Within MACE-MPA-0 (machine-learned potential), the point defect V_{Pt} (q = 0) (next to 7 Mg, 1 Mn and 4 Pt) in orthorhombic Mg5MnPt6 (Immm) (24-site supercell, all Δμ = 0 relative to the elemental phases) is found to have a formation energy E_f of 1.83 eV.
Within PET-MAD-S 1.6 (machine-learned potential), the point defect V_{Th} (q = 0) in cubic ThPdPb (F-43m) (24-site supercell, all Δμ = 0 relative to the elemental phases) is found to have a formation energy E_f of 3.38 eV.
Within PBEsol, the point defect V_{Ge} (q = 0) in tetragonal WCoGe2Si2 (P4/mmm) (24-site supercell, all Δμ = 0 relative to the elemental phases) is found to have a formation energy E_f of -0.69 eV.
A neutral Ni vacancy (site 1 of 2) in FePdNi6 (P-6m2) (24-atom cell, from the pure elements) was studied in PET-OMat-S (machine-learned potential), where its formation energy E_f equals 1.30 eV.
The point defect V_{In} (q = 0) (next to 1 As and 3 N) in monoclinic In3Ga3N4As2 (Cm) (36-site supercell, all Δμ = 0 relative to the elemental phases) was studied in HSE06 (remark: doubtful: it includes the strain energy of another functional's geometry), where its formation energy E_f equals 0.34 eV.
Within HSE06, a neutral La-on-Y antisite in LaYAsSb (R3m) (28-atom cell, from the pure elements) (remark: doubtful: it includes the strain energy of another functional's geometry) is found to have a formation energy E_f of -0.06 eV.
Within PBEsol, the point defect V_{Ga} (q = 0) (site 2 of 2) in orthorhombic InGa4N5 (Imm2) (30-site supercell, all Δμ = 0 relative to the elemental phases) is found to have a formation energy E_f of 7.58 eV.
Within PBEsol, the point defect V_{Ga} (q = 0) (8-fold site) in tetragonal AgGa6 (P4/mmm) (supercell of 28 atoms, under gallium-rich conditions) (remark: doubtful) is found to have a formation energy E_f of 0.43 eV.
Within r2SCAN, the point defect V_{Sb} (q = 0) (site 1 of 3) in rhombohedral Al4PSb3 (R3m) (32-site supercell, all Δμ = 0 relative to the elemental phases) is found to have a formation energy E_f of 3.76 eV.
Within r2SCAN, the point defect V_{Hf} (q = 0) in tetragonal HfAlC2 (P4/mmm) (32-site supercell, all Δμ = 0 relative to the elemental phases) is found to have a formation energy E_f of 8.64 eV.
The point defect V_{N} (q = 0) (site 2 of 2) in monoclinic Ti8C2N3 (C2/m) (26-site supercell, all Δμ = 0 relative to the elemental phases) was studied in PET-MAD-S 1.6 (machine-learned potential), where its formation energy E_f equals 5.01 eV.
Within PBEsol, the point defect B_{i} (q = 0) in monoclinic CaMg8Rh4 (C2/m) (26-site supercell, all Δμ = 0 relative to the elemental phases) is found to have a formation energy E_f of 0.65 eV.
The point defect V_{In} (q = 0) in tetragonal Pt6AgIn (P4/mmm) (32-site supercell, all Δμ = 0 relative to the elemental phases) was studied in r2SCAN, where its formation energy E_f equals 2.54 eV.
The point defect Co_{Ni} (q = 0) in L10 CoNi (supercell of 32 atoms, under cobalt-rich conditions) was studied in N12 (remark: doubtful: it includes the strain energy of another functional's geometry), where its formation energy E_f equals 0.00 eV.
The point defect V_{P} (q = 0) (site 4 of 6) in rhombohedral In6AlP6Sb (R3m) (42-site supercell, all Δμ = 0 relative to the elemental phases) was studied in SevenNet-l3i5 (machine-learned potential), where its formation energy E_f equals 2.49 eV.
The point defect W_{Mo} (q = 0) in tetragonal WMoAl2 (P4mm) (32-site supercell, all Δμ = 0 relative to the elemental phases) was studied in PBEsol, where its formation energy E_f equals 0.26 eV.